Computed values

r2SCAN on r2SCAN+rVV10 geometries predicts that a free-standing (210) film of 5 cation layers cut from antipolar orthorhombic (Pbca) ZrO2 (indexed on a 10.1 × 5.3 × 5.1 Å cell, bare) (remark: not checked against measurements) has a surface formation energy (mean of both faces) of 1.7 J m⁻², a total energy relative to the bulk m-phase (P21/c) of 840.1 meV per cation, a parent bulk phase energy with the monoclinic (P21/c) bulk set to zero of 39.8 meV per cation and an abs(E_vac(top face) − E_vac(bottom face)) of 0.11 eV.
PBEsol on r2SCAN+rVV10 geometries predicts that the 8-cation-layer CeO2(100) slab (fluorite, Fm-3m) in vacuum (clean surface) (remark: not checked against measurements) has a surface formation energy (mean of both faces) of 1.6 J m⁻², an energy relative to the bulk cubic (fluorite, Fm-3m) phase of 377.6 meV per cation and an abs(E_vac(top face) − E_vac(bottom face)) of 0.00 eV.
PBEsol on r2SCAN+rVV10 geometries predicts that a free-standing θ-Al2O3(100) slab (C2/m) with 6 cation layers (indexed on a 11.8 × 2.9 × 5.6 Å cell, 2×1 cell, with 2 × (O replaced by NH) on each face per 33 Å² cell) (remark: not checked against measurements) has a surface formation energy (mean of both faces, relative to the crystal and free NH3 and H2O at 0 K) of 1.7 J m⁻², an energy relative to the bulk α (corundum, R-3c) phase and free NH3 and H2O at 0 K of 383.0 meV per cation, an energy of the crystal that it was cut from relative to the bulk α (corundum, R-3c) phase of 94.7 meV per cation and a reaction energy ΔE per replacement of O with NH on the pristine film, consuming NH3 and releasing H2O (negative if favourable) of 0.987 eV.
r2SCAN+rVV10 on rescaled PBEsol geometries gives the (5 -1 1) facet of TiN [No. 225] (off-axis (100), non-reconstructed, step termination of second-lowest PBEsol energy at midpoint μ, min. coordination 3 at Ti, N deficiency of 0.5 atoms/period after accounting for bulk and terraces) (remark: not checked against measurements; a single point with large forces left, so relaxing it would change the energy; run without spin, though a magnetic state lies lower) a surface formation energy (chemical potentials midway between the pure elements' limits) of 2.8 J m⁻².
r2SCAN+rVV10 gives a freestanding GaN thin film with (10-10) orientation and 6 cation layers derived from the wurtzite structure (P63mc) (1 adsorbed H2O per face in a 2×1 cell (33 Å²)) (remark: this method missed its lab check) a surface formation energy (mean of both faces, relative to the crystal and free H2O at 0 K) of 0.8 J m⁻² and a ΔE per adsorbed H2O with respect to the clean film (negative when adsorption is favored) of -2.703 eV.
LDA on r2SCAN+rVV10 geometries gives a free-standing (001) film of 6 cation layers cut from polar orthorhombic (Pca21) Hf0.5Zr0.5O2 (polar axis c, Hf and Zr in alternate planes, with 4 H2O taken up on each face and 1 × (H⁺ taken off on the positive face and H⁺ added on the negative face) per 26 Å² cell) (remark: not checked against measurements) a surface formation energy (mean of both faces, relative to the crystal and free H2O at 0 K) of -1.8 J m⁻², an energy with respect to the bulk monoclinic (P21/c) phase and isolated H2O at 0 K of -444.9 meV per cation and a parent bulk phase energy with the monoclinic (P21/c) bulk set to zero of 43.9 meV per cation.
r2SCAN on r2SCAN+rVV10 geometries gives a slab model of the orthorhombic Pca21 HfO2 (110) surface (free-standing, 8 cation layers) (clean slab at -3% equibiaxial strain, polar axis along [001]) (remark: not checked against measurements; it may have no barrier to the lower form; only metastable) a surface formation energy (mean of both faces, relative to the equally strained crystal) of 2.0 J m⁻², an energy above the unstrained bulk P21/c phase of 705.4 meV per cation and an abs(E_vac(top face) − E_vac(bottom face)) of 0.01 eV.
RPBE//rev-vdW-DF2 gives the (311) surface of PtAl2 [Fm-3m] (outer planes as cut: Al/Pt/Al/Al at depths of 0.0/0.4/0.9/1.8 Å) (remark: not checked against measurements; the surface reconstructs far from this termination) a surface formation energy of 1.2 J m⁻².
one-shot HSE06 on r2SCAN+rVV10 orbitals and geometries gives a freestanding ZnO thin film with (10-10) orientation and 8 cation layers derived from the wurtzite structure (P63mc) (clean surface) (remark: not checked against measurements) a surface formation energy (mean of both faces) of 1.0 J m⁻² and an energy difference ΔE relative to the bulk P63mc wurtzite polymorph of 132.0 meV per cation.
RPBE//rev-vdW-DF2 gives the (100) surface of CuAl [C2/m] (outer planes as cut: Al/Cu/Cu/Al at depths of 0.0/0.9/1.0/1.9 Å, axes: 12.1 × 4.1 × 6.9 Å) (remark: not checked against measurements) a surface formation energy of 1.4 J m⁻².
RPBE//rev-vdW-DF2 predicts that a (101)-oriented surface of RhSi [No. 62] (outer planes as cut: Si/Rh2/Rh2/Si at depths of 0.0/0.2/1.9/2.2 Å, axes: 5.6 × 3.1 × 6.4 Å) (remark: not checked against measurements) has a surface formation energy (at mid-range chemical potentials) of 2.3 J m⁻².
r2SCAN on r2SCAN+rVV10 geometries gives the 8-cation-layer α-Ga2O3(01-12) slab (corundum, R-3c) in vacuum (orientation given in the axes of a 5.0 × 5.0 × 13.4 Å cell, both faces clean) (remark: not checked against measurements) a surface formation energy (mean of both faces) of 1.5 J m⁻², an energy relative to the bulk β (C2/m) phase of 347.0 meV per cation, an energy of the crystal that it was cut from relative to the bulk β (C2/m) phase of 28.6 meV per cation and an abs(E_vac(top face) − E_vac(bottom face)) of 0.00 eV.
RPBE//rev-vdW-DF2 predicts that a (110)-oriented surface of VAl3 [No. 139] (outer planes as cut: Al2/AlV/Al2/AlV at depths of 0.0/1.3/2.7/4.0 Å, axes: 3.8 × 3.8 × 8.3 Å) (remark: not checked against measurements) has a surface formation energy (at mid-range chemical potentials) of 1.2 J m⁻².
r2SCAN+rVV10//rev-vdW-DF2 gives a (112)-oriented surface of WSi2 [No. 139] (outer planes as cut: W/Si/Si/W at depths of 0.0/0.7/1.3/2.0 Å, axes: 3.2 × 3.2 × 7.9 Å) (remark: not checked against measurements) a surface formation energy (at mid-range chemical potentials) of 3.8 J m⁻².
r2SCAN+rVV10//rev-vdW-DF2 gives a (111)-oriented surface of HfSi [No. 62] (outer planes as cut: Hf/Si/Hf/Si at depths of 0.0/0.3/0.4/1.1 Å, axes: 6.9 × 3.8 × 5.2 Å) (remark: not checked against measurements) a surface formation energy of 2.6 J m⁻².
r2SCAN on r2SCAN+rVV10 geometries gives an unsupported 4-cation-layer slab model of the rutile (P42/mnm) TiO2 (110) surface (2×1 cell, with 1 × (O replaced by 2 F) on each face per 38 Å² cell) (remark: not checked against measurements) a surface formation energy (mean of both faces, relative to the crystal and free HF and H2O at 0 K) of 0.0 J m⁻², a total-energy change per oxygen atom of the bare film replaced by 2 F, with uptake of HF and release of H2O (exothermic if negative) of -1.505 eV and an abs(E_vac(top face) − E_vac(bottom face)) of 0.00 eV.